Simulation summary

GeSb4Se7 (space group P-3m1) | the study of doping limits (r2SCAN+rVV10, against HSE06's band edges) | E_CBM − E_pin for n-type doping: 0.327 eV | p-type Fermi-level pinning energy above the valence-band maximum: 0.04 eV
V-phase Nb4Ni4Si7, (110)-oriented surface, ISPIN = 1 | r2SCAN meta-GGA | γ_surf: 2.01 J m-2
HfZr2N4 (space group Pnma), (101)-oriented surface | r2SCAN meta-GGA | ionization potential (IP): 5.35 eV
Mn8Si2B3 (space group Pmmn), (001) surface | r2SCAN meta-GGA | γ_surf: 2.14 J m-2
SnNb2O6 (space group C2/c) | r2SCAN+rVV10 | incompressibility: 114 GPa
Ti2Si3 (space group Fmmm) | r2SCAN meta-GGA | incompressibility: 138 GPa
Zn3TeS2 (space group Cc), neutral S vacancy defect (Vac_S), S-rich conditions | r2SCAN+rVV10 | ΔEf: 3.85 eV
KRh2As2 (space group I4/mmm) | r2SCAN meta-GGA | net magnetization: 0.00 μB/atom
V2Ru3Be (space group P4/mmm) | r2SCAN meta-GGA | ΔHf: -0.43 eV per atom
Ba2Nb2O7 (space group C2/m) | HSE06 hybrid DFT | calculated smallest direct band-gap energy Eg,dir: 5.87 eV | crystal density: 4.22 g/cm³ | E_compound − E_competing phases: 44 meV/atom
In9Sb8N (space group P1) | r2SCAN meta-GGA | net magnetization: 0.00 μB/atom
ZrBe16Ge15As32 (space group P-4) | r2SCAN meta-GGA | volume per atom: 20.0 Å³ per atom
beta-MnO2 (space group P4_2/mnm) | r2SCAN+U | ΔHf: -1.84 eV per atom [measured: formation enthalpy = -520.03 kJ/mol (pyrolusite, 298 K)]
ordered Ba0.125Sr0.875TiO3 (space group Pm-3m), (211)-oriented surface | r2SCAN meta-GGA (remark: may be polar) | γ_surf: 1.44 J m-2
Ca5UN5 (space group C2/m) | r2SCAN+rVV10 | ΔHf: -1.38 eV per atom
HgIBr (space group Cmc2_1) | r2SCAN+rVV10 | shear elastic modulus: 6 GPa | modulus of elasticity: 14 GPa
VCd8GaSn4Ge2P16 (space group I-4), ISPIN = 1 | r2SCANh | calculated VBM–CBM gap: 1.15 eV
SmTiO3Cl (space group C2/m) | r2SCAN+rVV10 | incompressibility: 102 GPa
ScZr3 (space group P6_3/mmc) | r2SCAN meta-GGA | specific surface energy of the easiest face in its most favourable termination: 1.40 J m-2 | work function of the most stable termination of the lowest-energy surface: 3.86 eV
TaMoO4 (space group Cmmm) | r2SCAN+U | ΔHf: -2.69 eV per atom
Sr3Cu2O5 (space group Immm) | r2SCAN meta-GGA | volume per atom: 13.9 Å³ per atom
Zr2GaN (space group P6_3/mmc), neutral Ga vacancy defect (Vac_Ga) | r2SCAN meta-GGA | change in net spin moment caused by a single vacancy: 1.45 μ_B
Cu2SiTe2S (space group Cmc2_1) | r2SCAN meta-GGA | volume per atom: 22.8 Å³ per atom
CsSbClF3 (space group Pbca) | r2SCAN meta-GGA | ΔHf: -2.45 eV per atom
La7Cu16CoO32 (space group P1) | HSE06 hybrid DFT | ΔHf: -1.53 eV per atom
Ni3CoO6 (space group R-3), (10-17)-oriented surface | r2SCAN meta-GGA | γ_surf: 1.46 J m-2
Bi2Se2S (space group Pnma) | G0W0 with spin-orbit coupling | calculated VBM–CBM gap: 0.99 eV
Sc2Cu3 (space group Cmcm) | r2SCAN meta-GGA | volume per atom: 16.4 Å³ per atom
AcTe (space group Fm-3m) | DFT-LDA | net magnetization: 0.00 μB/atom
ordered MgTe0.75Se0.25 (space group Pmn2_1) | r2SCAN+rVV10 | net magnetization: 0.00 μB/atom
ordered PbTe0.5S0.5 (space group R-3m), (10-17)-oriented surface | r2SCAN meta-GGA | γ_surf: 0.28 J m-2
K2HfF6 (space group Fm-3m) | HSE06 hybrid DFT | calculated smallest direct band-gap energy Eg,dir: 9.32 eV